Simulation summary

According to r2SCAN+U, MoSi2O5(PO4) (Ccc2) has a formation energy per atom of -2.6 eV atom⁻¹. According to DFT (r2SCAN), NaLiLa2O4 (I-4m2) has a formation energy per atom of -2.9 eV atom⁻¹. At the r2SCAN+rVV10 level, ScAgGe (F-43m) shows a formation energy per atom of -0.4 eV atom⁻¹. According to DFT (r2SCAN), olivine-type Mn2GeSe4 has a formation energy per atom of -0.7 eV atom⁻¹. At the DFT (r2SCAN) level, Nb2VN5 (Cmcm) shows a formation energy per atom of -0.9 eV atom⁻¹. At the DFT (PBE) level, Zr3Si7C7N3 (P3m1) shows a formation energy per atom of -0.6 eV atom⁻¹. At the r2SCAN+rVV10 level, BaSe11O23 (Pm) shows a formation energy per atom of -0.9 eV atom⁻¹. At the DFT (r2SCAN) level, UTaTe8 (P4/mcc) shows a formation energy per atom of -0.4 eV atom⁻¹. According to r2SCAN+rVV10, Cm2Ti2O5S2 (I4/mmm) has a formation energy per atom of -3.1 eV atom⁻¹. At the r2SCAN+rVV10 level, HfZr2O5Te (Pmmn) shows a formation energy per atom of -3.3 eV atom⁻¹. According to r2SCAN+D4, S4I (P2/c) has a formation energy per atom of 0.0 eV atom⁻¹. According to hybrid DFT (HSE06), Sr3CdTa8O24 (P-31m) has a formation energy per atom of -3.0 eV atom⁻¹. At the r2SCAN+rVV10 level, MnI2·2H2O (I-4m2) shows a formation energy per atom of -1.0 eV atom⁻¹. In the lab, MnI2(H2O)2 (phase not stated) shows a formation enthalpy of -201.4 kcal/mol, or -0.9704 eV/atom (298 K). At the hybrid DFT (HSE06) level, RbCuC2 (P4/mmm) shows a formation energy per atom of 0.3 eV atom⁻¹. According to HSEsol, KBeAuS2 (Cmme) has a formation energy per atom of -0.9 eV atom⁻¹. According to DFT (PBE), GaSeCl (Pnnm) has a formation energy per atom of -0.9 eV atom⁻¹. According to DFT (r2SCAN), SrBCF (Cmce) has a formation energy per atom of -1.8 eV atom⁻¹. At the DFT (r2SCAN) level, NdAgAs2 (Pnma) shows a formation energy per atom of -0.9 eV atom⁻¹. According to r2SCAN+rVV10, BiNi3O6 (Cmcm) has a formation energy per atom of -1.1 eV atom⁻¹. At the r2SCAN+U level, CoFe2CrO6 (R32) shows a formation energy per atom of -1.7 eV atom⁻¹. According to DFT (r2SCAN), Zr3Rh2PtSn3 (P-62m) has a formation energy per atom of -0.8 eV atom⁻¹. At the r2SCAN+D4 level, Pt4SeS3 (P-4m2) shows a formation energy per atom of -0.5 eV atom⁻¹. At the DFT (PBE) level, Rb3TlO3 (P-1) shows a formation energy per atom of -1.1 eV atom⁻¹. According to r2SCAN+rVV10, TlMgAlBr7 (P-3) has a formation energy per atom of -1.2 eV atom⁻¹. According to DFT (r2SCAN), YFe4B8 (Fmmm) (NSP calculation) has a formation energy per atom of 0.0 eV atom⁻¹. According to DFT (r2SCAN), Ca2(CN2)Te (C2/m) has a formation energy per atom of -1.3 eV atom⁻¹. At the DFT (r2SCAN) level, NiIr3Si2 (P-3m1) shows a formation energy per atom of -0.4 eV atom⁻¹. According to r2SCANh, cubic BaSnO3 has a formation energy per atom of -2.5 eV atom⁻¹. According to DFT (r2SCAN), Co3Pt4Cu (P4/mmm) has a formation energy per atom of -0.2 eV atom⁻¹. According to r2SCAN+rVV10, Rb2Tl8S5 (I422) has a formation energy per atom of -0.6 eV atom⁻¹. According to r2SCAN+rVV10, Ca2(CN2)I2 (C2/m) has a formation energy per atom of -1.4 eV atom⁻¹. At the r2SCAN+rVV10 level, InWO3F3 (R3) shows a formation energy per atom of -2.6 eV atom⁻¹.